First-principles data

(10-10)-cut slab of B4 (wurtzite, P63mc) GaN with 6 cationic layers and vacuum on both sides, dopants in the surface cation layer: 1 Y for Ga in a bare 2×1 cell of 33 Å² by one-shot HSE06 on r2SCAN+rVV10 orbitals and geometries (remark: not checked against measurements) → solution energy (taking up rock-salt YN and giving off wurtzite GaN) 0.293 eV per Y
clean Cu(111), adsorbed product of the step Et* → CH2=CH2* + H* (earlier: Et is adsorbed alone), surface concentration Γ = 1.14 nm⁻² by r2SCAN on r2SCAN+rVV10 geometries (remark: the product may have lower forms) → post-adsorption work function φ 4.22 eV
amorphous indium-gallium oxide (3:1 In:Ga), O atom (bonded to 3 In and 1 Ga at 1.90 to 2.39 Å), sample 8, generated by quenching, no defect introduced by LAK on r2SCAN geometries (remark: such values missed their lab check; a learned potential made the glass) → ¹⁷O quadrupole coupling constant (C_Q) 2.27 MHz
2×1-reconstructed (100) face of silicon with one hydrogen atom chemisorbed on every dimer atom, band of the Si-C stretch of CH bonded to two C and Si (mixed with the motion of the slab's own bonds; one mode per cell) at the reacting site after the step Si-H* + CoCp2 → Si-C5H5* + CoH(C5H5), cell area 1.2 nm² by rev-vdW-DF2 (remark: not checked against measurements; the product may have lower forms; less sure, as it couples to atoms that were held) → absolute IR intensity A per cell (E-field perpendicular to the surface) 7.8 km/mol